DFT results

| Formula | Space group | System | Functional | Result |
|---|---|---|---|---|
| Cu$_{2}$CoSiO$_{5}$ | C2/m | temperature: 300 | Boltzmann equation in the hybrid HSE06 | mean width of the phonons, as a share of their frequency, at 300 K by the Boltzmann equation in HSE06 4.87 %; share of the lattice thermal conductivity that is tunnelling between modes at 300 K by the Boltzmann equation in HSE06 17.15 % |
| SnVO$_{4}$ (tin vanadium oxide) | I4$_{1}$md | temperature: 300 | Boltzmann equation in the hybrid HSE06 | mean width of the phonons, as a share of their frequency, at 300 K by the Boltzmann equation in HSE06 16.60 % |